DFT results

N2 Nb3 (space group R-3c) / PET-MAD-S 1.6 (machine-learned potential) / formation energy: -1.2 eV atom⁻¹
Ca1 Co4 La1 P4 (space group P4/mmm) / GGA-PBEsol / formation energy: -1.0 eV atom⁻¹
β′-AgCd, Li at the Ag position (LiAg), 6.25% Li / GGA-PBEsol / density of states within about 0.4 eV of the Fermi energy: 0.255 states/eV per atom
Ni1 Y3(100) surface (space group Pnma), 10.2 Å film / PET-OMat-S (machine-learned potential) / γ_surf: 1.0 J m⁻²
Ge1 Nb2 Ni2 Si1 (space group Pmc21) / PET-OMat-S (machine-learned potential) / formation energy: -0.6 eV atom⁻¹
Hf4NiGe4 (space group C2/m) / r2SCAN meta-GGA / closest atom–atom distance: 2.362 angstrom
Cd1 Hg1 Se3 Zn1 (space group Cm) / HSE06 hybrid DFT / formation energy: -0.6 eV atom⁻¹
MnCo3 (space group R-3m), (0001) surface, 9.9 Å film / r2SCAN meta-GGA (remark: doubtful) / electron work function: 5.1 eV
Hf2Zr2WC5 (space group R3m), Nb substituting for Hf (site 2 of 2), 1 in 6 / PET-OMat-S (machine-learned potential) (remark: doubtful: the cells may differ in a second way, such as a distortion that only some of them made, so their differences needn't come from the stated change) / ΔE_sub: 0.8 eV
titanium disulphide (space group I41/amd), Mn at the Ti position (MnTi), 1 in 8 / r2SCAN meta-GGA (remark: doubtful: the moment doesn't fit the electron count, so bands are partly filled on this k-mesh) / total spin magnetic moment of the cell: 2.897 Bohr magnetons / highest spin magnetic moment among all atomic sites: 3.064 Bohr magnetons
Hf2 N5 Nb1 Zr2 (space group I4mm) / r2SCAN meta-GGA / formation energy: -1.8 eV atom⁻¹
Pd3 Pt12 Ru1 (space group P4/mmm) / HSE06 hybrid DFT / density of states within about 0.4 eV of the Fermi energy: 1.081 states/eV per atom
Cu1 Ni1 Pd1 (space group I4mm) / r2SCAN meta-GGA / lattice parameter a: 2.674 angstrom / lattice parameter c: 10.39 angstrom / density: 10.22 g/cm³ / mean distance to the closest neighbouring atom: 2.511 angstrom / closest atom–atom distance: 2.472 angstrom
Ca2 Cu1 Ni1 Sn4 (space group Amm2) / BEEF-vdW (remark: doubtful: it includes the strain energy of another functional's geometry) / formation energy: -0.4 eV atom⁻¹
hexagonal YH3O3(0001) surface (space group P63/m), 3.5 Å film / PET-OMAD-S+D3(BJ) (machine-learned potential) / γ_surf: 0.6 J m⁻²
B1 Pt2 (space group P63/mmc), Br at the B position (BrB), 1 in 8 / optB86b-vdW / density of states within about 0.4 eV of the Fermi energy: 0.453 states/eV per atom